First-principles data

Formula & Space group & Functional & Onset of direct absorption at 1 per μm [eV] & Theoretical onset above band gap [eV] & Onset of direct absorption at 10 per μm [eV] & Direct absorption at 589 nm [per μm] & Efficiency of an ideal solar cell 0.5 μm thick by direct absorption [%] \\
\hline
CsSbClF3 & I-42m, #121 & r2SCAN shifted to the HSE06 gap & 4.80 & 0.04 & 4.82 & 0.00 & 0.0 \\
Na2U2SiO8F2 & I4_1/amd, #141 & r2SCAN shifted to the HSE06 gap + SOC & 3.86 & 0.04 & 4.50 & 0.00 & 0.2 \\